compound	space group	system	theory	remark	result	experiment
orthorhombic CuPbAsS3	Pmn2_1	chlorine dopant on a sulfur site (site 3 of 4), site fraction 1/12	r²SCAN+rVV10	-	calculated maximum gap around the Fermi energy 0.526 eV; calculated occupied-unoccupied gap 0.526 eV	undoped CuPbAsS3 (orthorhombic, Pmn21): band gap 1.31 eV
cubic Ca6SnO8	Fm-3m	-	sX-LDA	-	calculated maximum gap around the Fermi energy 4.459 eV; calculated occupied-unoccupied gap 4.459 eV	-
SrAg2In5	-	film, in (010) orientation,, roughly 12 angstroms thick, using the ordered phase's crystallographic axes, outermost indium atoms replaced by lead	r2SCAN	-	calculated bandgap 0.00 eV	-
tetragonal Ir2Co3	I4/mmm	nickel dopant on an iridium site, site fraction 1/10	HSE06	doubtful: the cells may be in different spin or electronic states, so their differences needn't come from the stated change	mean density of states in a window of roughly ±0.4 eV centred on EF 0.458 states/eV per atom; degree of spin polarisation around EF -11.72 %; net μ_spin per cell 31.75 Bohr magnetons	-